DFT results

r2SCAN+rVV10 gives orthorhombic Ag<sub>3</sub>Sn (100)/zircon-type YVO<sub>4</sub> (110) a minimum interfacial distance of 2.31 Å and a dipole potential step across the interface of -0.22 eV.
r2SCAN+rVV10 predicts that fcc Ag (100)/skutterudite IrAs<sub>3</sub> (100) has a minimum interfacial distance of 2.55 Å and a dipole potential step across the interface of -0.75 eV.
r2SCAN+rVV10 gives hexagonal Hf (0001)/rhombohedral Sb<sub>2</sub>Te<sub>3</sub> (0001) (remark: this method failed a lab check: work of separation) a W<sub>sep</sub> of 2.25 J/m^2.
r2SCAN+rVV10 with HSE06 band edges predicts that monoclinic MgV<sub>2</sub>O<sub>6</sub> (001) contacted by tetragonal TiSb<sub>2</sub> (110) (remark: this method failed a lab check: a barrier's change between two metals on one substrate) has a Schottky barrier height for electrons of 0.54 eV and a Schottky barrier height for holes of 3.44 eV.
r2SCAN+rVV10 with HSE06 band edges predicts that zinc-blende ZnTe (110) covered by cubic CsPbCl<sub>3</sub> (100) has a valence band offset of CsPbCl<sub>3</sub> with respect to ZnTe of -0.45 eV.
r2SCAN+rVV10 with HSE06 band edges predicts that cubic Rb<sub>2</sub>Te (110) covered by tetragonal PbTiO<sub>3</sub> (100) has a valence band offset of PbTiO<sub>3</sub> with respect to Rb<sub>2</sub>Te of -1.26 eV and a conduction band offset of PbTiO<sub>3</sub> with respect to Rb<sub>2</sub>Te of -0.92 eV.
r2SCAN+rVV10 predicts that NiAs-type RhTe (10-10)/tetragonal MgSiAs<sub>2</sub> (101) (remark: this method failed a lab check: work of separation) has a W<sub>sep</sub> of 0.96 J/m^2.
r2SCAN+rVV10 gives P-3m1 PdTe2(0001) on Pbcm PbO(100) (remark: this method failed a lab check: work of separation) a W<sub>sep</sub> of 0.38 J/m^2.
r2SCAN gives Pd<sub>2</sub>Si/BeTe (110) a specific interface energy γ<sub>i</sub> of 1.21 J/m^2.
HSE06 gives Sb in place of As at the interface of Al0.5Ga0.5As on GaAs(001) (1.56×10¹⁴ per cm²) a site energy when replacing arsenic in the interior of GaAs, with the main interface site taken as zero of 0.00 eV, a relative energy ΔE at the substitutional As site in the third atomic layer of GaAs (main interface site taken as zero) of 0.00 eV, an energy of the As-site substitutional defect in the first atomic layer on the GaAs side, relative to the primary interface site of 0.07 eV and a site energy when replacing arsenic in the interior of Al<sub>0.5</sub>Ga<sub>0.5</sub>As, with the main interface site taken as zero of 0.13 eV.
r2SCAN+rVV10 with HSE06 band edges gives 1L-PtS<sub>2</sub>/1L-MoSTe a conduction band offset of PtS<sub>2</sub> with respect to MoSTe of -0.857 eV.
r2SCAN+rVV10 predicts that rhombohedral LaAlO<sub>3</sub> (01-12) (distorted by relaxation)/single-layer WS<sub>2</sub> (remark: this method missed its lab check) has a film material's bulk static relative permittivity normal to the interface of 25.7 and an ion-clamped dielectric constant of the film's bulk crystal perpendicular to the film plane of 4.44.